DFT results

According to MACE-MPA-0 (machine-learned potential), Li9Sb2As (Cmcm) has a formation energy from the elements of -0.64 eV per atom.
According to PBE, Hg2ZnTe3 (Imm2) has a formation energy from the elements of -0.25 eV per atom.
According to PET-OMat-S (machine-learned potential), ZrTiLi2 (Imma) has a formation energy from the elements of 0.10 eV per atom.
According to PBEsol, rhombohedral Ga5PAs4 (R3m, no. 160) has a formation energy from the elements of -0.33 eV per atom.
According to r2SCAN+D3(BJ), monoclinic In8TeSSe6 (Cm, no. 8) has a formation energy from the elements of -0.64 eV per atom.
At the PET-OMat-S (machine-learned potential) level, trigonal TlGaSeTe (P-3m1, no. 164) (remark: doubtful: it includes the strain energy of another functional's geometry) shows a formation energy from the elements of -0.22 eV per atom.
According to r2SCAN, a two-dimensional crystal of rhombohedral ScGeBiTe4 (R3m, no. 160) (1 layer) (remark: doubtful: it includes the strain energy of another functional's geometry) has a formation energy from the elements of -0.57 eV per atom.
At the PBEsol level, rhombohedral Ru4GeSn3 (R3, no. 146) shows a formation energy from the elements of -0.10 eV per atom.
According to WC, monoclinic HfZrGe2O8 (Pm, no. 6) has a formation energy from the elements of -2.54 eV per atom.
According to MACE-MPA-0 (machine-learned potential), rhombohedral Sn4GeS3Te2 (R3m, no. 160) has a formation energy from the elements of -0.31 eV per atom.
According to PET-MAD-S 1.6 (machine-learned potential), monoclinic YSc2N3 (P2/m, no. 10) has a formation energy from the elements of -2.08 eV per atom.
At the PBE+D3(BJ) level, monoclinic Ge3C2 (Cm, no. 8) (remark: doubtful: it includes the strain energy of another functional's geometry) shows a formation energy from the elements of 0.61 eV per atom.
At the MACE-MPA-0 (machine-learned potential) level, tetragonal CoAg2Cu (P4mm, no. 99) shows a formation energy from the elements of 0.23 eV per atom.
At the MACE-MPA-0 (machine-learned potential) level, R-niobia (C2/m, no. 12) shows a formation energy from the elements of -2.74 eV per atom. Measurements on Nb2O5 (phase not stated) find a formation enthalpy of -1898.7 kJ/mol, or -2.8112 eV/atom.
At the r2SCAN+D4 level, hexagonal Ga2SeS (P-6m2, no. 187) shows a formation energy from the elements of -0.74 eV per atom.
At the rev-vdW-DF2 level, cubic Mn8Ru4SiGe3 (P-43m, no. 215) (remark: doubtful: it includes the strain energy of another functional's geometry) shows a formation energy from the elements of -0.21 eV per atom.
According to LDA, rhombohedral Zr4C3N (R-3m, no. 166) (remark: doubtful: it includes the strain energy of another functional's geometry) has a formation energy from the elements of -1.28 eV per atom.
According to SevenNet-0 (machine-learned potential), tetragonal Y3InP2N2 (P4/mmm, no. 123) has a formation energy from the elements of -0.96 eV per atom.
According to MACE-MPA-0 (machine-learned potential), a two-dimensional crystal of LaOBiS2 has a formation energy from the elements of -1.80 eV per atom.
According to SevenNet-0 (machine-learned potential), orthorhombic Co3NiB2 (Cmmm, no. 65) has a formation energy from the elements of -0.28 eV per atom.
According to RPBE, tetragonal HfZr2TiN4 (P4/mmm, no. 123) (remark: doubtful: it includes the strain energy of another functional's geometry) has a formation energy from the elements of -1.51 eV per atom.
According to r2SCAN, monoclinic Mg2Ge3O8 (C2/m, no. 12) has a formation energy from the elements of -2.24 eV per atom.
According to AM05, Ti4PdPt3SnSi3 (R3m) (remark: doubtful: it includes the strain energy of another functional's geometry) has a formation energy from the elements of -0.82 eV per atom.
According to PBE, orthorhombic Ga3PAsSb (Imm2, no. 44) has a formation energy from the elements of -0.26 eV per atom.